First-principles data

| Crystal | Space group | Theory | Result |
|---|---|---|---|
| monoclinic K<sub>2</sub>Na(BF<sub>4</sub>)<sub>3</sub> | C2, no. 5 | r2SCAN+rVV10 | formation energy -3.21 eV atom⁻¹ |
| InPb3 | Pm-3m | DFT-r2SCAN | net magnetic moment μ 0.00 μ_B/atom |